DFT results

compound & space group & theory & theoretical onset energy in excess of the band gap Eg [eV] & direct optical absorption onset E_onset at 10 μm⁻¹ [eV] & direct optical absorption coefficient α at λ = 589 nm [per μm] & ideal solar cell efficiency for a 0.5 μm thick absorber with direct absorption only [%] \\
\hline
ClHgInS & R3m, #160 & r2SCAN+rVV10 shifted to the HSE06 gap & 0.41 & 2.35 & 4.6 & 17.7 \\
FrS4Sb2 & P-1, #2 & r2SCAN+rVV10 shifted to the HSE06 gap & 0.47 & 2.75 & 0.00 & 11.0 \\